Simulation summary

rev-vdW-DF2 gives an ordered monolayer of the phosphonic acid C11H23O3P (R-PO(OH)2 → RPO3H* + ½ H2, R = undec-10-enyl) on pristine (111) facet of Cu (1-molecule cell, 4.55 molecules/nm²) (remark: this kind of calculation missed its lab check; such tilts were far too large) an off-normal tilt of the molecular chains of 38 degrees.